P-doped Ge (Fd-3m, 3.4×10²⁰ cm⁻³, 0.781 at.% substitutional P), periodically doped with neutral impurities, r2SCAN cell parameters from before doping, excluding SOC, CB edge read at the L point by LAK on r2SCAN geometries (remark: the same calculation in HSE06 missed its lab check) → rise of the absorption edge (undoped host with as many electrons in rigid bands) 0.260 eV, optical effective mass (undoped host with as many electrons in rigid bands) 0.158 m_e, unscreened plasma energy (undoped host with as many electrons in rigid bands) 1.72 eV
amorphous HfO<sub>2</sub> with 6.7 OH/nm², reaction O-H* + Ru(tmm)(CO)3 → O-Ru(CO)3(tmm·H)* (Ru(tmm)(CO)3 = tricarbonyl(trimethylenemethane)ruthenium), surface cell area 1.19 nm² by r2SCAN+rVV10 (remark: not checked against measurements; one patch of a glass that a learned potential made) → reaction energy (from the separated reactants to the adsorbed products) -0.68 eV